First-principles data

Formula  Theory  Result
Cmcm ZrSi2(001) on P63/mmc Co(10-11)  r2SCAN+rVV10  work of separation 3.53 J/m²; shortest distance across 2.25 Å; contact potential -0.42 eV
Ag(111) on TiO2(100) (rutile structure)  r2SCAN+rVV10  spacing 2.41 Å